Computed values

parallel-stacked MgCl$_2$ (top)/GaS (bottom) bilayer in the AbbA BcA configuration, sites lettered from the bottom, anions in capitals, strained to a common lattice
functional: HSE06-D3(BJ) on r2SCAN+rVV10 geometries
remark: not checked against measurements
electrostatic potential jump from the vacuum below to the vacuum above: 88.2 mV

hafnia (space group Pca2$_1$, no. 29), O$_{i}$–Si$_{Hf}$, charge -1, spin 1/2, about C1 symmetry, nucleus: O with 1 Si at 1.77 Å and 2 Hf at 2.15 to 2.34 Å, 2.48 Å from the atom with the most spin
functional: r2SCAN on HSE06 geometries
remark: this charge is never the stable one; the electron may be partly the host's own; in a test radical the isotropic part was over 25% off the all-electron value
¹⁷O isotropic hyperfine coupling constant: -14.3 MHz
anisotropic part b of the ¹⁷O hyperfine interaction (A∥ = a$_{iso}$ + 2b): -7.01 MHz

interstitial B at the coincidence interface of Si-terminated CoSi2(111) with N-terminated wurtzite AlN(000-1), one solute atom per 1.10 nm², matched at 9:13 surface cells, rotated by 13.9°, AlN strained by 0.7% and 0.7%
functional: RPBE
remark: not checked against measurements; an idealized interface, with no sites tried inside the AlN; it's nearly two separate defects in one place; may depend strongly on the coverage
segregation energy from its most stable form, which pushes one Co off its site into an interstice, in bulk CoSi2 (negative if bound) (most stable site): -1.21 eV

magnesium aluminum oxide (space group Fd$\bar{3}$m, no. 227), spinel structure, in shear on (111) along [1-10], other stresses relaxed
functional: r²SCAN
deformation energy (1.4% strain in shear): 0.4 meV atom⁻¹
deformation energy (3.5% strain in shear): 2.8 meV atom⁻¹
deformation energy (7% strain in shear): 11.1 meV atom⁻¹
deformation energy (10.5% strain in shear): 24.4 meV atom⁻¹
deformation energy (14% strain in shear): 42.1 meV atom⁻¹
deformation energy (17.5% strain in shear): 63.2 meV atom⁻¹

densified a-SiO$_2$, reaction Si-O + NH3 → Si-NH2 + H-O of one molecule with one Si-O bond, at one 1.65 Å bond picked for a low transition state, with the attacked Si bonded to 4 O, and the leaving O to 2 Si at an angle of 123° to the bond
functional: rev-vdW-DF2 on r2SCAN+rVV10 geometries
remark: the same calculation in r2SCAN+rVV10 missed its lab check on reaction energies; the glass is a bond-switching model
energy of reaction from the separated gas molecule and glass, negative when energetically favored: 0.02 eV

zinc-blende gallium antimonide, H$_{i}$–V$_{Sb}$, charge +2, C3v symmetry, local vibrational mode: the highest of 2, mainly a stretch of Ga-H
functional: HSE06 at r2SCAN's lattice
harmonic vibrational frequency (64-site supercell, single k-point): 1732 cm⁻¹

amorphous Ga-Zn oxide (Ga:Zn = 1:1), O atom (bonded to 3 Ga; 3.49 Å from the defect) at an O vacancy holding one H (charge -1; as H on metal; the missing O was bonded to 2 Ga and 1 Zn; nearest metals Ga at 1.2 Å, Ga at 1.8 Å, Zn at 2.1 Å, Ga at 3.4 Å and Ga at 3.7 Å)
functional: HSE06 on r2SCAN geometries
remark: such values missed their lab check; a learned potential made the glass; metals trap two of the electrons
C_Q(¹⁷O): 4.36 MHz

reaction Ir(hfac)(CO)2* → Ir(hfac)(CO)* + CO* on Ir(111) precovered with 5.6 CO per nm², 1.61 nm² cell, hfac: hexafluoroacetylacetonate
functional: harmonic transition-state theory on rev-vdW-DF2
remark: this method missed its lab check on clean surfaces' barriers; may be too fast, as any rise to the separated fragments isn't counted
log10 of the rate constant of the forward reaction in s⁻¹ at 200 °C: 10.4
log10 of the rate constant of the forward reaction in s⁻¹ at 300 °C: 10.8
log10 of the rate constant of the forward reaction in s⁻¹ at 400 °C: 11.1
log10(reaction probability per collision from the gas) at 300 °C, site blocking by the layer ignored: 0.0

Zn at the coincidence interface of Mo(001) with TiN(001), substituting for Mo 3.1 Å from the interface plane, one solute atom per 0.79 nm², matched at 8:9 surface cells, rotated by 45°, TiN strained by -0.7% and -0.7%
functional: r²SCAN
remark: not checked against measurements; an idealized interface, with no sites tried inside the TiN
segregation energy ΔE$_{seg}$ from a bulk Mo substitutional site (negative if bound): -0.33 eV

surface reaction H$_2$O$_2$(ads) → 2 OH(ads) on Mo(110) with N(CH$_3$)$_2$ preadsorbed at a coverage of 4.5 nm⁻², 1.12 nm² cell
functional: harmonic transition-state theory on RPBE//rev-vdW-DF2
remark: the layer rearranges into a higher form than its reference, and a lower one may exist; only an estimate, as no saddle converged
lg(k$_{rev}$/s⁻¹) at 300 °C, site-normalised, unit coverages: -24.8

amorphous In-Ga oxide (In:Ga = 1:2), Ga atom (bonded to 5 O; 2.98 Å from the defect) at interstitial H (charge +1; as a hydroxyl; nearest metals Ga at 2.4 Å, Ga at 2.5 Å, In at 2.5 Å, Ga at 2.6 Å and In at 2.8 Å)
functional: HSE06 on r2SCAN geometries
remark: such values missed their lab check; a learned potential made the glass
⁷¹Ga C_Q: 26.1 MHz

corundum (aluminum oxide), N$_{O}$–Ca$_{Al}$, charge +1, spin 1/2, about C1 symmetry, nucleus: Ca with 5 O at 2.09 to 2.50 Å and 1 N at 2.40 Å, part of the defect, 2.4 Å from the atom with the most spin
functional: HSE
remark: this charge is never the stable one; the isotropic part lacks core polarization
Ca-43 hyperfine principal value with the smallest modulus: 0.97 MHz
principal ⁴³Ca hyperfine coupling of middle magnitude: 1.33 MHz
largest principal ⁴³Ca hyperfine interaction constant by absolute value: 1.49 MHz

VN (space group P-6m2), Ga migration by the vacancy mechanism, on V's site, paired with a vacancy of V
functional: RPBE on r2SCAN geometries
remark: the same calculation in r2SCAN missed its lab check; a structure wasn't relaxed in its final electronic state
Q at fixed vacancy concentration: 1.96 eV

reaction HCOOH* → HCOO* + H* on Ru(10$\bar{1}$5) precovered with 0.6 p-cymene per nm², 1.69 nm² cell, cymene: p-cymene
functional: optB88-vdW//rev-vdW-DF2
remark: the same calculation in rev-vdW-DF2 missed its lab check on clean surfaces' barriers; an adsorbed state may be short-lived; the search may have missed a lower arrangement of the layer
E$_{TS}$ − E$_{IS}$, with the adsorbed reactant as initial state: 0.59 eV

OsAl (space group Pm$\bar{3}$m, no. 221), dissolved Si, rich limits set by the pure elements or spontaneous vacancies, ignoring other compounds
functional: r²SCAN
remark: this method missed its lab check; this route is in doubt
activation energy for Os-vacancy-mediated diffusion at equilibrium under Os-rich conditions, referenced to the most stable site: 4.78 eV
activation energy for Al-vacancy-mediated diffusion at equilibrium under Os-rich conditions, referenced to the most stable site: 6.11 eV
activation energy for Os-vacancy-mediated diffusion at equilibrium under Al-rich conditions, referenced to the most stable site: 2.12 eV
activation energy for Al-vacancy-mediated diffusion at equilibrium under Al-rich conditions, referenced to the most stable site: 6.99 eV

amorphous In-Zn oxide (In:Zn = 5:1), O atom (bonded to 3 In at 2.12 to 2.16 Å), defect-free, quenched sample 3
functional: r²SCAN
remark: such values missed their lab check; a learned potential made the glass
C_Q(¹⁷O): 2.58 MHz
quadrupolar asymmetry parameter η$_Q$: 0.70